DFT results

| Crystal | Space group | Theory | Result |
|---|---|---|---|
| BaIrGa | P4/nmm | r²SCAN+rVV10 | calculated bandgap energy 0.00 eV |
| weberite-type calcium pyroantimonate | - | r²SCAN | enthalpy of formation -2.36 eV/atom |